Ni15Al4Sn [P4/mmm, #123] / r²SCAN / enthalpy of formation: -0.4 eV atom⁻¹
CeMgPa2O8 [I-4m2, #119] / r²SCAN / enthalpy of formation: -3.7 eV atom⁻¹
ScTiAl2 [P4/mmm, #123] / r²SCAN / enthalpy of formation: -0.4 eV atom⁻¹
Y3VFe8 [R3m, #160] / r²SCAN / enthalpy of formation: 0.0 eV atom⁻¹
Co2Rh5Pt2 [C2/m, #12] / r²SCAN / enthalpy of formation: 0.0 eV atom⁻¹
PdAg3Au2 [P6/mmm] / r²SCAN / enthalpy of formation: 0.0 eV atom⁻¹
Mg2PdPt [I4/mmm, #139] / r²SCAN / enthalpy of formation: -0.8 eV atom⁻¹
Rh2FeGa [P4/mmm] / r²SCAN / enthalpy of formation: -0.5 eV atom⁻¹
FePt6Zn5 [Immm, #71] / r²SCAN / enthalpy of formation: -0.6 eV atom⁻¹
Rb3ThPu2Se6 [C2/m] / r2SCAN+rVV10 / enthalpy of formation: -1.8 eV atom⁻¹
PuRuB2 [Pnma] / r²SCAN / enthalpy of formation: -0.6 eV atom⁻¹
Na4Zn2GeSi [Amm2, #38] / r²SCAN / enthalpy of formation: -0.1 eV atom⁻¹
MgPd6Te2 [P-62m, #189] / r²SCAN / enthalpy of formation: -0.4 eV atom⁻¹
CuMnCr2O6 [P1, #1] / r2SCAN+U / enthalpy of formation: -1.9 eV atom⁻¹
Ba4PdSBr2 [P2/m, #10] / r2SCAN+rVV10 / enthalpy of formation: -1.7 eV atom⁻¹
K2TlSbI6 [R3, #146] / r2SCAN+rVV10 / enthalpy of formation: -0.9 eV atom⁻¹